Relaxed structures from a DFT study of these cases:
- an O vacancy with added 2 H near the interface of amorphous Al2O3 on monolayer MoS2
- an O vacancy near the interface of amorphous Al2O3 on monolayer MoS2

They can include metastable forms and reference structures, such as a clean host or a free molecule. Learned potentials proposed many of the starting structures, and made any amorphous part.

A periodic cell (Al60H10Mo16O93S32, charge +2), relaxed in r2SCAN+rVV10:
211
Lattice="12.6898 0 0 0 10.9897 0 0 0 19.6064" pbc="T T T"
S 3.43 1.821 1.512
S 6.591 1.816 1.501
S 9.757 1.815 1.51
S 1.821 4.555 1.543
S 4.998 4.558 1.512
S 8.17 4.561 1.501
S 11.352 4.561 1.506
S 0.248 7.309 1.494
S 3.427 7.297 1.509
S 6.585 7.303 1.515
S 9.752 7.315 1.504
S 1.858 10.046 1.532
S 5.013 10.047 1.509
S 8.172 10.051 1.508
S 11.322 10.056 1.518
S 0.221 1.829 1.572
Mo 1.841 0.906 3.067
Mo 5.012 0.895 3.062
Mo 8.169 0.895 3.062
Mo 11.335 0.892 3.081
Mo 3.423 3.644 3.085
Mo 6.588 3.643 3.068
Mo 0.232 3.661 3.104
Mo 9.758 3.655 3.064
Mo 1.832 6.401 3.066
Mo 5.005 6.382 3.077
Mo 8.173 6.387 3.063
Mo 11.346 6.398 3.051
Mo 0.229 9.137 3.057
Mo 3.438 9.124 3.072
Mo 6.596 9.136 3.074
Mo 9.755 9.143 3.075
S 0.243 1.81 4.64
S 3.436 1.799 4.611
S 6.59 1.811 4.625
S 9.747 1.823 4.617
S 1.829 4.582 4.645
S 5.011 4.551 4.639
S 8.173 4.559 4.627
S 11.328 4.593 4.615
S 0.237 7.311 4.62
S 3.42 7.301 4.634
S 6.595 7.303 4.633
S 9.762 7.306 4.617
S 1.824 10.041 4.579
S 5.012 10.057 4.629
S 8.173 10.059 4.634
S 11.344 10.055 4.628
H 2.144 10.607 6.532
H 8.17 7.128 6.814
H 1.218 5.358 6.855
H 9.21 1.801 7.038
H 3.275 2.346 7.228
O 2.298 2.626 7.294
O 11.409 3.479 7.345
O 2.439 10.891 7.417
O 10.814 8.889 7.548
O 8.449 6.971 7.731
O 12.466 0.577 7.844
O 4.758 2.012 7.763
O 1.044 5.44 7.823
O 0.946 8.875 7.84
O 9.584 1.544 7.89
Al 11.541 5.028 8.022
Al 10.272 7.321 7.954
O 6.63 4.557 8.076
O 3.811 4.749 8.131
Al 1.466 1.264 8.176
Al 11.373 1.984 8.182
Al 12.14 9.792 8.166
Al 5.249 3.57 8.412
Al 1.178 7.239 8.409
O 2.935 7.568 8.373
Al 2.156 3.937 8.521
Al 2.754 9.431 8.479
O 4.642 9.853 8.463
Al 5.226 0.598 8.682
Al 7.175 6.05 8.663
O 5.707 7.112 8.652
Al 4.104 6.339 8.824
O 6.897 1.012 9.087
O 0.628 2.78 9.127
Al 8.593 1.339 9.376
Al 5.639 8.707 9.427
O 2.464 1.091 9.635
O 11.628 4.901 9.814
O 10.273 7.465 9.852
O 11.028 1.909 9.95
O 0.374 7.271 9.951
H 10.564 8.401 9.972
O 12.033 9.792 9.969
O 9.45 0.008 10.174
O 5.266 3.336 10.206
O 2.624 3.764 10.197
O 2.255 9.647 10.222
O 7.749 6.162 10.35
O 7.012 9.286 10.306
O 4.941 0.526 10.499
Al 1.651 2.319 10.645
O 8.073 2.517 10.624
O 3.772 6.116 10.558
Al 11.802 3.338 10.673
Al 11.319 0.25 10.804
Al 11.697 6.425 10.826
Al 6.245 1.893 10.876
O 4.742 8.531 10.93
Al 0.699 8.857 10.92
Al 3.219 0.154 10.977
Al 4.035 4.396 11.146
Al 8.333 10.092 11.154
O 0.308 0.792 11.347
Al 8.942 7.152 11.444
Al 3.529 7.509 11.681
O 0.507 3.175 11.812
Al 6.91 5.551 11.805
Al 5.715 9.896 11.821
O 9.295 8.817 11.89
O 7.13 0.126 12.046
O 10.578 3.558 11.997
O 10.309 6.204 12.007
O 2.677 1.641 12.128
Al 8.879 3.08 12.062
O 1.85 7.911 12.124
O 12.657 5.661 12.224
O 12.116 8.31 12.233
O 5.381 4.923 12.294
O 3.997 10.337 12.44
O 10.739 10.8 12.484
O 5.933 2.241 12.641
O 2.933 4.322 12.655
O 7.765 4.272 12.703
O 7.782 6.758 12.786
Al 0.818 1.469 12.9
Al 1.06 4.362 13.095
Al 10.981 4.935 13.094
Al 0.579 7.113 13.142
Al 10.72 9.107 13.145
O 8.888 1.768 13.206
O 6.267 8.958 13.249
O 4.079 7.074 13.352
Al 3.265 2.655 13.639
Al 10.379 1.007 13.706
Al 7.143 1.208 13.658
Al 6.134 3.773 13.722
O 1.485 10.97 13.779
Al 3.221 10.768 13.903
O 12.058 1.51 14.047
Al 3.45 5.534 14.048
O 1.522 2.802 14.118
O 1.626 5.827 14.124
Al 8.129 5.709 14.173
Al 4.969 8.325 14.235
O 12.226 4.313 14.278
O 9.69 4.844 14.316
O 4.385 3.839 14.511
O 9.515 8.583 14.51
O 12.181 7.102 14.624
O 3.794 1.246 14.682
O 6.939 2.58 14.843
O 6.581 5.215 14.836
Al 7.526 9.1 14.812
O 11.784 9.668 14.764
O 6.999 10.865 14.84
O 3.703 9.432 14.957
Al 0.314 10.883 15.077
O 9.844 0.368 15.208
Al 12.632 2.781 15.368
O 6.077 8.199 15.568
Al 0.099 5.598 15.664
O 3.692 5.827 15.837
O 8.471 6.544 15.782
Al 10.127 7.108 15.809
Al 9.957 4.321 16.042
Al 12.602 8.309 15.962
Al 10.05 9.763 16.07
O 0.529 1.235 16.234
O 10.841 2.783 16.186
O 1.173 9.58 16.177
Al 4.457 4.288 16.297
Al 4.122 1.387 16.444
O 11.053 5.658 16.395
O 0.715 4.068 16.459
Al 2.908 9.479 16.534
O 8.288 9.579 16.472
Al 7.073 2.71 16.614
O 1.015 6.949 16.61
Al 9.902 1.359 16.674
Al 7.121 5.467 16.651
O 10.975 8.336 16.749
Al 7.104 10.97 16.692
O 3.386 2.961 16.835
O 8.387 4.096 16.786
O 5.781 1.278 16.909
O 8.217 1.396 17.148
O 5.954 4.039 17.081
Al 2.684 6.572 17.137
O 3.027 0.155 17.216
Al 5.607 8.037 17.259
O 3.669 8.101 17.355
O 10.627 10.948 17.468
Al 1.994 3.774 17.623
Al 1.373 0.747 17.681
O 6.341 6.596 17.735
O 5.99 9.751 17.743
H 11.403 10.813 18.054
O 2.666 5.232 18.212
H 5.496 10.186 18.448
O 1.517 2.321 18.554
O 0.32 10.788 18.657
H 0.542 9.958 19.08
H 0.953 2.339 19.353

A periodic cell (Al60H10Mo16O93S32, charge +2), relaxed in r2SCAN+rVV10:
211
Lattice="12.6898 0 0 0 10.9897 0 0 0 19.6064" pbc="T T T"
S 3.54 1.781 1.517
S 6.702 1.78 1.513
S 9.87 1.781 1.519
S 1.938 4.527 1.527
S 5.119 4.528 1.514
S 8.285 4.53 1.51
S 11.465 4.532 1.509
S 0.361 7.281 1.503
S 3.544 7.267 1.515
S 6.702 7.274 1.524
S 9.864 7.284 1.515
S 1.967 10.016 1.541
S 5.126 10.018 1.523
S 8.285 10.019 1.521
S 11.432 10.021 1.534
S 0.331 1.787 1.586
Mo 1.954 0.872 3.08
Mo 5.121 0.865 3.076
Mo 8.282 0.863 3.073
Mo 11.446 0.857 3.092
Mo 0.352 3.632 3.098
Mo 3.536 3.612 3.076
Mo 6.704 3.611 3.074
Mo 9.875 3.625 3.069
Mo 5.12 6.35 3.082
Mo 1.948 6.365 3.069
Mo 8.288 6.355 3.073
Mo 11.463 6.368 3.058
Mo 0.344 9.104 3.07
Mo 3.55 9.092 3.08
Mo 6.708 9.105 3.085
Mo 9.867 9.11 3.089
S 0.356 1.784 4.646
S 3.54 1.779 4.627
S 6.702 1.782 4.636
S 9.866 1.795 4.621
S 1.952 4.543 4.636
S 5.12 4.518 4.638
S 8.289 4.525 4.635
S 11.453 4.561 4.617
S 0.356 7.275 4.627
S 3.533 7.265 4.639
S 6.706 7.269 4.641
S 9.879 7.271 4.629
S 1.941 10.008 4.598
S 5.122 10.024 4.641
S 8.286 10.028 4.647
S 11.459 10.02 4.644
H 2.035 10.744 6.591
H 8.26 7.037 6.796
H 8.921 1.552 6.925
H 3.14 2.388 7.303
O 11.416 3.491 7.349
O 2.18 2.708 7.382
O 2.295 0.007 7.494
O 10.777 8.895 7.621
O 8.515 6.922 7.726
O 12.337 0.617 7.849
O 9.395 1.495 7.761
O 4.703 2.09 7.773
Al 11.841 5.035 7.946
Al 10.35 7.265 7.941
O 0.903 8.889 7.877
Al 11.139 1.965 8.048
O 3.877 4.874 8.029
O 0.968 5.457 8.008
O 6.652 4.601 8.051
Al 12.104 9.818 8.195
Al 1.299 1.373 8.281
Al 5.256 3.64 8.385
Al 2.213 4.197 8.375
Al 1.14 7.209 8.401
O 2.905 7.631 8.396
O 4.578 9.938 8.435
Al 2.663 9.489 8.48
Al 7.178 6.096 8.646
O 5.726 7.192 8.614
Al 5.197 0.673 8.67
Al 4.12 6.436 8.792
O 6.87 1.078 9.099
O 0.471 2.752 9.322
Al 8.604 1.376 9.393
Al 5.585 8.787 9.383
O 2.358 1.172 9.696
O 10.681 1.899 9.789
H 10.518 4.75 9.928
O 11.48 4.867 9.865
O 10.25 7.42 9.87
H 10.454 8.377 9.943
O 0.341 7.3 9.971
O 12.023 9.854 10.018
O 2.673 3.93 10.062
O 5.284 3.433 10.195
O 2.183 9.724 10.238
O 9.34 10.918 10.16
O 6.939 9.316 10.308
O 7.715 6.152 10.352
O 4.884 0.623 10.473
O 3.824 6.183 10.536
Al 1.784 2.562 10.632
O 8.045 2.527 10.656
Al 11.888 2.862 10.735
Al 11.069 0.191 10.788
Al 6.22 1.944 10.861
Al 11.697 6.532 10.931
O 4.666 8.614 10.872
Al 0.667 8.854 10.907
Al 3.185 0.214 10.962
Al 4.06 4.474 11.125
Al 8.252 10.054 11.194
O 12.473 1.136 11.398
Al 8.91 7.106 11.446
Al 3.5 7.567 11.646
O 0.602 3.268 11.842
Al 6.883 5.534 11.815
Al 5.664 9.909 11.813
O 9.24 8.769 11.887
O 10.613 3.443 11.986
O 10.262 6.115 11.991
O 7.078 0.128 12.061
O 2.601 1.673 12.106
Al 8.873 3.063 12.089
O 1.818 7.957 12.125
O 12.041 8.24 12.209
O 5.349 4.953 12.349
O 12.646 5.68 12.257
O 3.962 10.384 12.409
O 10.602 10.742 12.513
O 5.884 2.26 12.638
O 2.949 4.306 12.611
O 7.748 4.259 12.701
O 7.762 6.736 12.795
Al 0.745 1.568 12.866
Al 1.087 4.404 13.134
Al 10.992 4.857 13.066
O 8.848 1.753 13.227
Al 0.605 7.11 13.17
O 6.237 8.958 13.225
Al 10.662 9.065 13.16
O 4.073 7.11 13.279
Al 10.341 0.991 13.719
Al 7.095 1.204 13.655
Al 3.246 2.667 13.656
O 1.401 10.987 13.658
Al 6.078 3.766 13.767
Al 3.147 10.755 13.86
Al 3.54 5.534 13.987
O 12.017 1.519 14.072
O 1.506 2.819 14.146
O 1.692 5.844 14.104
Al 8.128 5.66 14.158
Al 4.951 8.315 14.22
O 12.233 4.328 14.304
O 9.686 4.773 14.294
O 9.487 8.544 14.524
O 3.752 1.216 14.641
O 4.329 3.851 14.558
O 12.235 7.115 14.646
O 6.576 5.199 14.824
Al 7.506 9.096 14.806
O 11.737 9.672 14.755
O 6.987 10.854 14.84
O 6.889 2.558 14.851
O 3.669 9.425 14.91
Al 0.277 10.896 15.02
O 9.822 0.379 15.237
Al 12.601 2.78 15.39
O 6.064 8.205 15.553
Al 0.049 5.601 15.702
O 3.803 5.965 15.726
O 8.452 6.492 15.78
Al 10.065 7.127 15.855
Al 9.908 4.319 16.043
Al 12.595 8.313 15.971
O 1.178 9.569 16.075
Al 10.045 9.778 16.082
O 0.523 1.218 16.22
O 10.819 2.793 16.22
Al 4.115 1.359 16.393
O 11.007 5.67 16.389
O 0.665 4.073 16.506
Al 4.303 4.373 16.462
Al 2.897 9.479 16.498
O 8.282 9.564 16.47
Al 7.012 2.697 16.621
Al 7.062 5.437 16.629
Al 9.874 1.369 16.704
O 1.015 6.924 16.656
Al 7.095 10.959 16.694
O 3.325 2.875 16.783
O 8.336 4.073 16.784
O 10.966 8.342 16.757
O 5.758 1.25 16.903
Al 2.731 6.597 17.011
O 5.881 4.03 17.066
O 3.025 0.133 17.188
O 8.185 1.392 17.163
Al 5.599 8.036 17.244
O 3.662 8.122 17.34
O 10.609 10.952 17.49
Al 1.981 3.7 17.585
Al 1.381 0.727 17.66
O 6.309 6.584 17.718
O 5.994 9.738 17.746
O 2.958 5.103 17.898
H 11.383 10.791 18.07
H 5.484 10.178 18.436
O 1.512 2.292 18.562
O 0.348 10.697 18.577
H 0.625 10.074 19.251
H 0.948 2.296 19.364

A periodic cell (Al60H10Mo16O93S32, charge +4), relaxed in HSE06+D3(BJ):
211
Lattice="12.6898 0 0 0 10.9897 0 0 0 19.6064" pbc="T T T"
S 4.771 1.126 1.54
S 7.94 1.139 1.545
S 3.192 3.891 1.534
S 6.357 3.889 1.53
S 9.528 3.895 1.544
S 4.774 6.635 1.544
S 7.941 6.641 1.546
S 11.12 6.649 1.547
S 1.615 1.119 1.574
S 11.11 1.149 1.553
S 0.013 3.899 1.559
S 1.607 6.647 1.55
S 0.018 9.368 1.582
S 3.194 9.373 1.56
S 6.356 9.372 1.554
S 9.53 9.387 1.557
Mo 0.007 0.228 3.09
Mo 3.199 0.214 3.096
Mo 6.354 0.217 3.085
Mo 9.529 0.235 3.088
Mo 1.616 2.974 3.08
Mo 4.776 2.968 3.071
Mo 7.933 2.976 3.078
Mo 11.117 2.978 3.085
Mo 0.02 5.736 3.086
Mo 3.192 5.72 3.082
Mo 6.352 5.712 3.081
Mo 9.538 5.731 3.08
Mo 1.61 8.465 3.103
Mo 4.778 8.456 3.099
Mo 7.94 8.471 3.09
Mo 11.115 8.466 3.1
S 1.598 1.142 4.609
S 4.778 1.141 4.619
S 7.932 1.146 4.613
S 11.111 1.157 4.624
S 0.037 3.896 4.602
S 3.2 3.889 4.608
S 6.347 3.881 4.614
S 9.522 3.902 4.601
S 1.609 6.632 4.631
S 4.773 6.621 4.629
S 7.942 6.633 4.608
S 11.122 6.635 4.632
S 0.014 9.394 4.62
S 3.195 9.375 4.641
S 6.357 9.381 4.633
S 9.527 9.393 4.624
H 10.544 3.931 6.529
H 1.903 10.712 6.621
H 8.124 7.036 6.798
H 8.566 1.365 6.858
H 9.828 9.515 6.883
H 2.998 2.429 7.326
O 11.104 3.616 7.259
O 2.014 2.732 7.368
O 0.087 8.716 7.626
O 1.962 10.892 7.567
O 9.068 1.548 7.661
O 4.467 2.245 7.747
O 12.011 0.718 7.838
O 8.084 7.159 7.763
O 10.017 9.453 7.839
Al 10.758 1.996 7.998
O 6.457 4.671 7.997
O 3.689 5.051 7.99
O 0.766 5.52 8.005
Al 1.008 1.431 8.185
Al 2.116 4.293 8.258
O 2.547 7.827 8.3
Al 11.765 9.929 8.269
Al 5.047 3.782 8.388
Al 0.769 7.333 8.376
Al 12.072 4.502 8.479
O 4.532 10.055 8.452
O 5.421 7.312 8.577
Al 2.736 9.609 8.576
Al 5.004 0.853 8.655
Al 6.847 6.165 8.657
Al 3.801 6.641 8.739
Al 8.906 8.385 8.78
O 0.121 2.988 9.043
O 6.652 1.199 9.095
Al 5.63 8.897 9.336
Al 8.385 1.654 9.417
O 10.196 2.376 9.609
O 7.411 9.137 9.559
O 1.759 1.263 9.741
O 11.24 4.925 9.91
O 9.787 7.483 9.938
O 2.372 4.033 9.975
O 12.663 7.401 9.953
O 11.849 10.028 10.041
O 9.171 0.178 10.191
O 5 3.642 10.189
O 2.087 9.772 10.221
O 4.435 0.961 10.351
O 7.298 6.31 10.366
O 3.493 6.421 10.476
Al 1.347 2.768 10.58
O 7.675 2.683 10.696
Al 11.28 3.199 10.802
Al 11.223 6.53 10.764
Al 10.815 0.179 10.948
Al 2.824 0.456 10.934
Al 5.894 2.082 10.867
O 4.755 8.786 10.886
Al 0.345 8.896 10.934
Al 8.007 10.155 11.018
Al 3.711 4.669 11.081
O 11.947 1.45 11.337
Al 8.617 7.266 11.441
O 6.639 0.043 11.644
Al 3.253 7.846 11.579
O 0.181 3.492 11.736
Al 6.511 5.733 11.837
O 8.877 8.956 11.928
O 2.191 1.877 12.055
O 10.15 3.63 12.121
O 9.93 6.325 12.074
O 1.536 8.097 12.071
Al 5.253 10.065 12.067
Al 8.429 3.246 12.15
O 12.264 5.896 12.228
O 4.962 5.133 12.335
O 11.798 8.57 12.308
O 3.563 10.561 12.371
O 2.56 4.499 12.528
O 10.284 10.88 12.607
O 5.62 2.332 12.655
O 7.318 4.44 12.747
Al 0.309 1.803 12.829
O 7.409 6.929 12.782
Al 0.676 4.641 13.062
Al 10.573 5.085 13.134
Al 0.237 7.31 13.134
O 8.419 1.856 13.208
O 3.761 7.335 13.219
Al 10.326 9.206 13.24
O 5.857 9.14 13.395
O 0.982 0.223 13.611
Al 2.811 2.891 13.621
Al 9.948 1.17 13.743
Al 6.75 1.507 13.828
Al 5.69 4.012 13.776
Al 2.723 10.95 13.838
Al 3.155 5.754 13.902
O 1.334 6.047 14.038
O 11.608 1.745 14.055
O 1.077 3.048 14.063
Al 7.727 5.912 14.198
O 11.836 4.559 14.299
O 9.253 4.991 14.342
Al 4.552 8.433 14.35
O 3.923 4.068 14.501
O 3.342 1.426 14.585
O 11.871 7.341 14.632
O 9.107 8.745 14.58
O 6.159 5.461 14.831
O 11.33 9.91 14.838
O 6.606 0.096 14.851
O 6.504 2.858 14.908
Al 7.121 9.31 14.891
O 3.267 9.627 14.889
Al 12.588 0.129 15.017
O 9.415 0.616 15.267
Al 12.179 3.012 15.373
O 3.44 6.235 15.641
Al 12.322 5.836 15.693
O 5.676 8.446 15.667
O 8.03 6.739 15.818
Al 9.643 7.368 15.916
Al 12.204 8.537 15.967
O 0.8 9.792 16.048
Al 9.49 4.555 16.082
Al 9.681 10.016 16.117
O 0.147 1.461 16.19
O 10.405 3.028 16.227
Al 3.715 1.59 16.344
Al 3.896 4.625 16.415
O 10.598 5.907 16.392
O 0.256 4.301 16.47
Al 2.505 9.715 16.491
O 7.898 9.821 16.505
O 0.63 7.144 16.63
Al 6.701 0.215 16.731
Al 9.47 1.605 16.728
Al 6.605 2.963 16.682
O 2.924 3.105 16.706
Al 6.645 5.694 16.665
O 7.919 4.33 16.838
O 10.585 8.563 16.792
O 5.353 1.491 16.88
Al 2.349 6.836 16.938
O 5.455 4.287 17.066
O 2.628 0.376 17.159
O 7.777 1.645 17.184
Al 5.206 8.284 17.345
O 3.266 8.355 17.333
O 10.207 0.209 17.521
Al 1.592 3.932 17.506
Al 0.987 0.981 17.649
O 2.587 5.326 17.788
O 5.915 6.825 17.788
O 5.604 10.003 17.808
H 11.018 0.076 18.054
H 5.068 10.482 18.444
O 1.114 2.563 18.536
O 12.638 10.955 18.541
H 0.143 10.325 19.235
H 0.541 2.691 19.302

A periodic cell (Al60H10Mo16O93S32, charge +4), relaxed in HSE06+D3(BJ):
211
Lattice="12.6898 0 0 0 10.9897 0 0 0 19.6064" pbc="T T T"
S 4.763 1.122 1.54
S 7.932 1.134 1.542
S 3.185 3.887 1.535
S 6.349 3.884 1.528
S 9.522 3.889 1.54
S 1.6 6.643 1.548
S 4.765 6.632 1.542
S 7.935 6.634 1.539
S 11.113 6.645 1.541
S 6.346 9.372 1.549
S 9.524 9.383 1.542
S 1.609 1.115 1.575
S 11.105 1.143 1.551
S 0.007 3.894 1.558
S 0.011 9.365 1.58
S 3.187 9.371 1.559
Mo 0 0.224 3.09
Mo 3.192 0.21 3.097
Mo 6.347 0.214 3.084
Mo 9.521 0.224 3.082
Mo 1.609 2.97 3.081
Mo 4.769 2.964 3.071
Mo 7.927 2.972 3.074
Mo 11.11 2.973 3.082
Mo 0.012 5.733 3.083
Mo 3.184 5.717 3.081
Mo 6.346 5.709 3.077
Mo 9.531 5.727 3.074
Mo 1.602 8.461 3.101
Mo 4.771 8.453 3.096
Mo 7.936 8.469 3.077
Mo 11.103 8.464 3.092
S 1.591 1.137 4.611
S 4.772 1.137 4.619
S 7.93 1.142 4.611
S 11.101 1.149 4.621
S 0.027 3.893 4.6
S 3.193 3.886 4.608
S 6.342 3.879 4.611
S 9.515 3.898 4.597
S 1.6 6.629 4.629
S 4.768 6.618 4.626
S 7.937 6.635 4.601
S 11.112 6.634 4.627
S 0.002 9.388 4.618
S 3.187 9.371 4.64
S 6.356 9.376 4.627
S 9.515 9.384 4.617
H 10.561 3.917 6.49
H 1.898 10.689 6.629
H 8.613 1.375 6.842
H 8.125 7.066 6.796
O 11.088 3.609 7.249
H 2.997 2.425 7.333
O 2.012 2.725 7.38
O 12.686 8.667 7.626
O 1.949 10.866 7.577
O 9.133 1.335 7.659
H 9.492 10.413 7.698
O 4.474 2.249 7.75
O 8.085 7.167 7.764
O 12.016 0.707 7.855
Al 10.78 1.995 8.005
O 6.462 4.673 8.002
O 3.689 5.058 7.989
O 0.76 5.512 8.001
O 9.953 9.597 7.965
Al 1.009 1.417 8.191
Al 2.118 4.296 8.251
O 2.532 7.835 8.291
Al 11.75 9.923 8.287
Al 5.047 3.79 8.387
Al 0.753 7.326 8.375
Al 12.063 4.495 8.47
O 4.548 10.06 8.459
O 5.419 7.317 8.582
Al 2.758 9.61 8.587
Al 5.028 0.859 8.651
Al 6.848 6.17 8.654
Al 3.794 6.651 8.736
Al 8.907 8.384 8.787
O 0.093 2.97 9.04
O 6.682 1.2 9.072
Al 5.639 8.899 9.347
Al 8.395 1.658 9.443
O 10.151 2.429 9.575
O 7.418 9.146 9.569
O 1.758 1.259 9.748
O 11.248 4.925 9.908
O 9.8 7.471 9.927
O 2.361 4.038 9.97
O 12.681 7.393 9.97
O 11.886 10.027 10.066
O 9.183 0.205 10.239
O 4.992 3.654 10.19
O 2.121 9.766 10.234
O 4.449 0.976 10.346
O 7.3 6.316 10.365
O 3.484 6.432 10.473
Al 1.345 2.768 10.581
O 7.659 2.684 10.711
Al 11.264 3.199 10.794
Al 11.232 6.525 10.766
Al 2.84 0.463 10.937
Al 5.879 2.106 10.88
O 4.767 8.785 10.896
Al 10.827 0.139 10.988
Al 0.355 8.887 10.951
Al 8.014 10.156 11.034
Al 3.701 4.681 11.08
O 11.911 1.457 11.335
Al 8.624 7.262 11.44
Al 3.254 7.855 11.582
O 6.642 0.038 11.657
O 0.174 3.485 11.735
Al 6.51 5.738 11.838
O 8.892 8.951 11.926
O 2.194 1.881 12.054
O 10.142 3.635 12.118
O 9.936 6.326 12.074
O 1.54 8.101 12.09
Al 5.263 10.057 12.084
Al 8.423 3.247 12.162
O 12.267 5.893 12.233
O 4.958 5.14 12.333
O 11.801 8.566 12.321
O 3.577 10.572 12.377
O 2.554 4.503 12.526
O 10.291 10.864 12.641
O 5.61 2.336 12.665
Al 0.297 1.808 12.828
O 7.311 4.442 12.751
O 7.415 6.929 12.781
Al 0.673 4.638 13.064
Al 10.57 5.084 13.138
Al 0.238 7.306 13.146
O 8.417 1.854 13.217
O 3.761 7.337 13.222
Al 10.333 9.191 13.265
O 5.863 9.13 13.411
O 0.979 0.226 13.607
Al 2.808 2.892 13.622
Al 9.943 1.166 13.758
Al 6.745 1.508 13.837
Al 5.685 4.019 13.781
Al 2.723 10.952 13.84
Al 3.151 5.758 13.905
O 1.33 6.043 14.046
O 11.603 1.748 14.058
O 1.073 3.048 14.061
Al 7.724 5.916 14.203
O 11.832 4.557 14.303
O 9.248 4.99 14.345
Al 4.551 8.427 14.363
O 3.917 4.074 14.501
O 3.337 1.429 14.588
O 11.867 7.341 14.64
O 9.105 8.739 14.593
O 6.154 5.469 14.833
O 6.603 0.097 14.858
O 6.5 2.862 14.912
Al 7.117 9.31 14.905
O 3.269 9.629 14.892
O 11.331 9.906 14.856
Al 12.592 0.124 15.021
O 9.414 0.614 15.282
Al 12.174 3.01 15.378
O 3.439 6.243 15.643
Al 12.317 5.834 15.7
O 5.672 8.45 15.682
O 8.025 6.739 15.825
Al 9.639 7.368 15.93
Al 12.203 8.537 15.979
O 0.806 9.787 16.043
Al 9.485 4.553 16.085
Al 9.679 10.016 16.136
O 0.145 1.459 16.191
O 10.4 3.027 16.232
Al 3.711 1.593 16.348
Al 3.889 4.63 16.42
O 10.592 5.905 16.398
O 0.252 4.299 16.474
Al 2.507 9.718 16.495
O 7.894 9.823 16.515
O 0.626 7.142 16.638
Al 6.696 0.218 16.741
Al 9.467 1.605 16.741
Al 6.6 2.965 16.688
O 2.92 3.108 16.707
Al 6.64 5.696 16.671
O 7.914 4.331 16.841
O 10.582 8.561 16.805
O 5.349 1.494 16.883
Al 2.345 6.84 16.943
O 5.45 4.291 17.067
O 2.625 0.379 17.161
O 7.772 1.647 17.191
O 3.264 8.357 17.339
Al 5.203 8.286 17.36
O 10.2 0.21 17.538
Al 1.588 3.932 17.511
Al 0.984 0.982 17.655
O 2.584 5.327 17.788
O 5.911 6.825 17.796
O 5.6 10.006 17.818
H 11.016 0.077 18.066
O 1.109 2.564 18.538
H 5.078 10.482 18.47
O 12.638 10.94 18.53
H 0.546 2.694 19.312
H 0.137 10.342 19.254
